DFT results

Mo2SSeTe2, neutral Mo vacancy (next to 1 S, 2 Se and 3 Te) in a sheet, 36-atom cell / DFT-r2SCAN (remark: doubtful) / ionization potential 5.03 eV
ordered LaZn$_{2}$Sn$_{0.5}$Ge$_{1.5}$ [P$\bar{4}$m2], neutral V$_{\mathrm{Ge}}$ defect (5-fold site), 30-atom cell / HISS / DOS near E$_{F}$ (about ±0.4 eV) 0.218 states/eV per atom
barium silver fluoride (BaAgF$_{5}$) [P$\bar{1}$], (0 1 0) face, 13.5 Å film / AM05 / ionization potential 7.54 eV
Heusler MnCu$_{2}$In, (1 1 0) face, 6.5 Å film / DFT-r2SCAN / mean nearest-neighbor separation 2.637 Å / z$_{max}$ − z$_{min}$ of the slab's atomic positions 4.840 Å / shortest interatomic contact 2.595 Å